DFT (r2SCAN) predicts that an O atom (bonded to 1 In, 1 Ga and 1 Zn at 1.87 to 2.09 Å) in InGaZnO4 in the amorphous phase (pristine, quenched model 1) (remark: such values missed their lab check; a learned potential made the glass) has a NQCC C_Q for ¹⁷O of 4.29 MHz and a quadrupole asymmetry parameter η of 0.89.